Calculated properties

ωB97M-V//r²SCAN+rVV10 run on a-HfO2 (6.7 OH/nm²), reaction [C6H6N]* + HfCp(OMe)3 → OMe* + [C6H6N]Hf(C5H5)(OMe)2 (HfCp(OMe)3 = (cyclopentadienyl)trimethoxohafnium) at a full inhibitor layer of aniline (bound by aniline + OH* → C6H6N* + H2O; 4.2 per nm²), less one molecule per cell,, 1.19 nm² cell (remark: not checked against measurements; one patch of a glass that a learned potential made) finished: overall reaction energy, separated reactants to separated products = 0.25 eV